Compound & Space group & Functional & Remark & Energy of mixing ΔE$_{mix}$ (reference states: Pt$_{3}$Au$_{2}$ and Pt$_{3}$Ag$_{2}$, both in space group R-3m) [meV per atom] \\
\hline
Pt$_{9}$Ag$_{5}$Au & Cm & r2SCAN meta-GGA & doubtful: it includes the strain energy of another functional's geometry & -5.654 \\